{"formula": "Hf2ZrTiO8", "sg": "No. 21", "xc": "r2SCAN meta-GGA", "formation energy referenced to the I-4m2 phases of HfTiO4 and HfZrO4 [meV atom⁻¹]": 5.561}